Simulation summary

r2SCAN with spin-orbit coupling predicts that ordered Mg$_{0.25}$Cd$_{0.5}$Zn$_{0.25}$Se (I$\bar{4}$) has an overall share of the valence edge's spins on one axis in r2SCAN of 50 %, a spin splitting at the conduction edge in r2SCAN of 0.000 meV, a linear coefficient of the conduction edge's spin splitting in r2SCAN of 0.01 eV Å, a share of Rashba's pattern in the conduction edge's spins in r2SCAN of 0.00 % and a valley splitting of the valence edge in r2SCAN of 0.000 meV.
r2SCAN with spin-orbit coupling predicts that ordered Cd$_{0.5}$Zn$_{0.5}$SiP$_2$ (I$\bar{4}$) has an overall share of the valence edge's spins on one axis in r2SCAN of 50 %, a spin splitting at the conduction edge in r2SCAN of 0.000 meV, a linear coefficient of the conduction edge's spin splitting in r2SCAN of 0.05 eV Å, a share of Rashba's pattern in the conduction edge's spins in r2SCAN of 0.00 %, a share of the conduction edge's spins on one axis in r2SCAN of 50 % and an overall share of the conduction edge's spins on one axis in r2SCAN of 50 %.
r2SCAN with spin-orbit coupling gives CdZnTe2 (I-42d) an overall share of the valence edge's spins on one axis in r2SCAN of 50 %, a spin splitting at the conduction edge in r2SCAN of 0.000 meV, a linear coefficient of the conduction edge's spin splitting in r2SCAN of 0.01 eV Å, a share of Rashba's pattern in the conduction edge's spins in r2SCAN of 0.00 % and a valley splitting of the valence edge in r2SCAN of 0.000 meV.
r2SCAN with spin-orbit coupling gives ordered MgSnSb$_{1.5}$P$_{0.5}$ (C2) an overall share of the valence edge's spins on one axis in r2SCAN of 86 %, a spin splitting at the conduction edge in r2SCAN of 13 meV, a linear coefficient of the conduction edge's spin splitting in r2SCAN of 0.67 eV Å, a share of Rashba's pattern in the conduction edge's spins in r2SCAN of 79 %, a share of the conduction edge's spins on one axis in r2SCAN of 77 % and an overall share of the conduction edge's spins on one axis in r2SCAN of 77 %.
r2SCAN with spin-orbit coupling gives stannite Cu2CdSiTe4 (I-42m) an overall share of the valence edge's spins on one axis in r2SCAN of 50 %, a spin splitting at the conduction edge in r2SCAN of 13 meV, a linear coefficient of the conduction edge's spin splitting in r2SCAN of 0.53 eV Å, a share of Rashba's pattern in the conduction edge's spins in r2SCAN of 97 %, a share of the conduction edge's spins on one axis in r2SCAN of 66 % and an overall share of the conduction edge's spins on one axis in r2SCAN of 50 %.